Formula  Symmetry  System  Theory  Remark  net spin moment [μB/atom]  measured
Co2IrNi3Rh2  Fmmm, orthorhombic  -  DFT (PBEsol)  -  0.8  -
(100)-oriented Ge2Mn2Yb surface  I4/mmm, tetragonal  5.8 Å film  PBEsol+SOC  4f moments left out  1.0  -
Pd3Ni  P63/mmc  (0001) surface, 4.4 Å film  DFT (PBEsol)  -  0.5  -
Co3Pt3Ni2  Immm  (100) surface, 5.4 Å film  hybrid DFT (HSE06)  -  1.2  -
EuFeO3  Pnma, orthorhombic  -  HISS  not the ground state  2.2  saturation moment per atom = 0.008 μB (orthoferrite, in a saturating field, weak ferromagnetic moment of canted antiferromagnet)
(001)-oriented MnPd8V2 surface  C2/m, monoclinic  11.7 Å film  DFT-LDA  -  0.6  -
CoNi  Pnma, orthorhombic  -  DFT (PBEsol)  -  1.2  Co0.5Ni0.5 (alloy, fcc, Fm-3m): saturation moment per atom = 1.173 μB (298 K)
PdNi4  -  (110) film, about 8 Å thick ({210} on the underlying cubic axes), with Co for the outermost Ni  DFT (r2SCAN)  -  0.9  -
(100)-oriented ErPt surface  Pnma, orthorhombic  3.5 Å film  PBEsol+SOC  -  1.2  -
CsFeH4Rb  I-4m2, tetragonal  -  DFT (r2SCAN)  -  0.3  -
C4MoSi3  Fmm2, orthorhombic  -  DFT (PBEsol)  -  0.2  -
(110)-oriented CoInSc2 surface  P4/mmm, tetragonal  4.5 Å film  DFT (PBEsol)  -  0.0  -